First-principles data

garnet Sc2Fe3Y3O12 by r2SCAN+U -> shear modulus 73 GPa, Young's modulus 190 GPa
GeNb2S4 (Pmma) by r2SCAN+rVV10 -> bulk modulus 87 GPa